Calculated properties

HSE06 predicts that monoclinic MoO4Zn has a calculated least direct gap of 3.57 eV and a calculated band gap with spin-orbit coupling of 3.56 eV. When it is measured, the band gap is 3.22 eV (wolframite).

HSE06 gives SiC in P-6m2 a calculated least direct gap of 2.77 eV, a density of 3.21 g/cm³ and an energy above competing phases of 67 meV/atom. Measurements on SiC (3C, F-43m) find a smallest direct gap of 6.0 eV (298 K). Measurements on SiC (phase not stated) find a density of 3.2 g/cm³ (fiber).

HSE06 gives AlIn2N3 in Cmc21 a calculated least direct gap of 2.06 eV and a calculated band gap with spin-orbit coupling of 2.06 eV.

HSE06 predicts that CaLaO4Y in Pnma has a calculated least direct gap of 4.59 eV.